First-principles data

According to r2SCAN+rVV10, gold(I) fluoride (#11) has a rms displacement along one axis at 0 K (Au) of 0.033 Å and a rms displacement along one axis at 0 K (F) of 0.063 Å.

At the DFT (r2SCAN) level, Ag1 Al2 Cu1 S4 (#121) shows a rms displacement along one axis at 0 K (Ag) of 0.052 Å, a rms displacement along one axis at 0 K (Cu) of 0.055 Å, a rms displacement along one axis at 0 K (Al) of 0.052 Å and a rms displacement along one axis at 0 K (S) of 0.051 Å.

At the DFT (r2SCAN) level, Cl1 Eu1 O3 Se1 (#62) shows a rms displacement along one axis at 0 K (Eu) of 0.036 Å, a rms displacement along one axis at 0 K (Se) of 0.042 Å, a rms displacement along one axis at 0 K (Cl) of 0.071 Å and a rms displacement along one axis at 0 K (O) of 0.068 Å.

According to DFT (r2SCAN), sulvanite-type copper tantalum selenide has a rms displacement along one axis at 0 K (Cu) of 0.050 Å, a rms displacement along one axis at 0 K (Ta) of 0.030 Å and a rms displacement along one axis at 0 K (Se) of 0.042 Å.

According to DFT (r2SCAN), AuRhF6 (R-3) has a rms displacement along one axis at 0 K (Au) of 0.032 Å, a rms displacement along one axis at 0 K (Rh) of 0.034 Å and a rms displacement along one axis at 0 K (F) of 0.064 Å.

At the DFT (r2SCAN) level, thermessaite (K2Al(SO4)F3) shows a rms displacement along one axis at 0 K (K) of 0.064 Å, a rms displacement along one axis at 0 K (Al) of 0.047 Å, a rms displacement along one axis at 0 K (S) of 0.045 Å, a rms displacement along one axis at 0 K (O) of 0.065 Å and a rms displacement along one axis at 0 K (F) of 0.063 Å.

According to DFT (r2SCAN), L10 TiGa has a rms displacement along one axis at 0 K (Ti) of 0.042 Å and a rms displacement along one axis at 0 K (Ga) of 0.040 Å.

At the DFT (r2SCAN) level, CoPdP (P4/nmm) shows a rms displacement along one axis at 0 K (Co) of 0.037 Å, a rms displacement along one axis at 0 K (Pd) of 0.040 Å and a rms displacement along one axis at 0 K (P) of 0.044 Å.

At the DFT (r2SCAN) level, calcite-type cadmium carbonate shows a rms displacement along one axis at 0 K (Cd) of 0.039 Å, a rms displacement along one axis at 0 K (C) of 0.052 Å and a rms displacement along one axis at 0 K (O) of 0.062 Å.

According to DFT (r2SCAN), CuS2 (Pnnm) has a rms displacement along one axis at 0 K (Cu) of 0.050 Å and a rms displacement along one axis at 0 K (S) of 0.052 Å.

According to DFT (r2SCAN), HfFeIrGa (F-43m) has a rms displacement along one axis at 0 K (Hf) of 0.027 Å, a rms displacement along one axis at 0 K (Fe) of 0.039 Å, a rms displacement along one axis at 0 K (Ir) of 0.027 Å and a rms displacement along one axis at 0 K (Ga) of 0.039 Å.

According to r2SCAN+rVV10, La1 Sb1 Sc1 (#139) has a rms displacement along one axis at 0 K (La) of 0.037 Å, a rms displacement along one axis at 0 K (Sc) of 0.051 Å and a rms displacement along one axis at 0 K (Sb) of 0.037 Å.